Calculated properties

We ran RPBE on Ir diffusion along the [1-210] symmetric tilt boundary with a (10-11) boundary plane in hcp Ru (remark: the same calculation in r2SCAN missed its lab check) and found that its migration barrier of the pair of substitutional Ir and a vacancy on Ru sites (along [1-210]) is 1.79 eV and its migration barrier of the pair of substitutional Ir and a vacancy on Ru sites (along [10-1-2]) is 2.49 eV.